Calculated properties

| Compound | Symmetry | Case | Method | Density of electronic states g(E) within roughly 0.4 eV on either side of the Fermi level [states/eV per atom] |
|---|---|---|---|---|
| SbNbS4 | P3m1 | - | r2SCAN+rVV10 | 0.517 |
| SnCd$_{2}$Se$_{3}$ | P$\bar{3}$m1 | Sb atom occupying a Sn lattice site, 1 in every 4 substituted | r2SCAN+SOC | 0.127 |